Calculated properties

TiCu₉In₂ [R3̄m], Pb(In) center, 1 out of 8 by r2SCAN meta-GGA (remark: doubtful) → substitution energy 0.82 eV